DFT results

Hf2TiGeO8 (P2)
functional: WC
remark: doubtful: it includes the strain energy of another functional's geometry
ΔH_mix relative to HfTiO4 (P2/c) and HfGeO4 (P2/c): -5.763 meV/atom